Crystal  Symmetry  Theory  Result
FrInTe  Cmcm, #63  r2SCAN+rVV10  imaginary part of the interband dielectric function at 0.5 eV 8.3; imaginary part of the interband dielectric function at 0.75 eV 8.7; imaginary part of the interband dielectric function at 1 eV 7.1; imaginary part of the interband dielectric function at 1.25 eV 2.3; imaginary part of the interband dielectric function at 1.5 eV 1.3; imaginary part of the interband dielectric function at 2 eV 1.5
Ba2PdZn4Ge3  P-4m2, #115  r²SCAN  CIELAB lightness 78; a* (CIELAB colour) -2; CIELAB yellow-blue coordinate b* -2; C* 2